{"compound": "Sm2Cr2C3", "space_group": "C2/m", "method": "r²SCAN", "states at the Fermi level per eV per atom of its element (Sm 5d)": 0.46, "states at the Fermi level per eV per atom of its element (Cr 3d)": 1.03, "states at the Fermi level per eV per atom of its element (C 2p)": 0.092}
{"compound": "TlScPuBr₆", "space_group": "#163", "method": "r2SCAN+U", "magnetisation [T]": 0.21}
{"compound": "CoTa₃S₆", "space_group": "#182", "method": "r²SCAN", "shear modulus [GPa]": 66.1, "Young's modulus [GPa]": 160, "Poisson ratio": 0.21, "density [g/cm³]": 7.60, "hydrostatic bulk modulus [GPa]": 86.9, "universal anisotropy index": 0.42}
{"compound": "Sc₂Au₁₇", "space_group": "#166", "method": "r²SCAN", "site moments (Sc) [μB]": 0.34}